Calculated properties

[DFT (r2SCAN)] non-crystalline InGaZnO4, In atom (bonded to 5 O; 3.90 Å from the defect) at an O vacancy (charge +2; the missing O was bonded to 1 In, 1 Ga and 2 Zn; nearest metals Zn at 2.2 Å, Zn at 2.4 Å, In at 2.4 Å, Ga at 3.0 Å and In at 3.6 Å) (remark: not checked against measurements; a learned potential made the glass; includes a lasting rearrangement of the glass; without the cell's charged background, about 0.2 eV higher per unit of positive charge; with the core hole its sign may differ): initial-state In 1s binding energy relative to the average for indium in the defect-free film = 0.11 eV, defect-induced initial-state shift in the In 1s binding energy of the same atom = -0.05 eV
[PBEsol ΔSCF on r2SCAN+rVV10 geometries] α-cristobalite SiO2(101) with 4.9 single silanols per nm², C atom (bonded to H, 2 C and Y; one of 12 alike) of intact adsorbed Y(MeCp)3, coverage 0.61 per nm² (remark: its lab check passed, but had no case like this): binding energy Eb of the carbon 1s level with respect to the vacuum level of the surface without adsorbates (calibrated to one measured line) = 289.04 eV